DFT results

crystal & symmetry & theory & remark & result \\
\hline
Nb5Te4 & I4/m & DFT (r2SCAN) & has imaginary modes & most imaginary phonon frequency -55 cm-1; highest phonon frequency 242 cm-1 \\
Ba2Sb2O2Se3 & C2/m & r2SCAN+rVV10 & has imaginary modes & most imaginary phonon frequency -45 cm-1; highest phonon frequency 634 cm-1; highest longitudinal phonon frequency at gamma 634 cm-1 \\